Computed values

## alpha-aluminum(III) oxide, molybdenum substituting for aluminum (Mo_{Al}), charge -1, spin 1, about C3 symmetry, nucleus: Al with 6 O at 1.88 to 2.00 Å, 2.53 Å from the atom with the most spin
r2SCAN on HSE06 geometries results
²⁷Al CQ: -1.10 MHz
spin density integrated over the atom's Voronoi cell: -0.010 electrons

## wurtzite aluminium nitride [#186], vacancy-germanium pair (V_{N}–Ge_{Al}), charge -1, spin 1/2, about Cs symmetry, nucleus: Al with 4 N at 1.89 to 1.90 Å, 3.27 Å from the atom with the most spin, mean of 2 alike
DD-PBE0 on HSE06 geometries results
remark: this charge is never the stable one; the sign means little, as η is near 1
²⁷Al CQ: -1.91 MHz